DFT results

With GGA-PBEsol, we obtain for AsAuS (#62) a calculated energy gap of 0.00 eV.
Calculations on ordered In0.5Ga0.25Al0.25N (#6) with TPSS yield a calculated lowest direct band-gap energy E_dir of 0.497 eV.
Calculations on rutile TiO2 (P42/mnm) (+1.8% shear strain between [110] and [001]) with GGA-PBEsol (remark: doubtful) yield an electron effective mass of 0.84 m_e. Experimentally, unstrained TiO2 (anatase, I41/amd) has an electron mass of 1 m_e (approximate).
Calculations on tetragonal YOCl (P4/nmm) with GGA-PBE yield an electron effective mass of 0.58 m_e.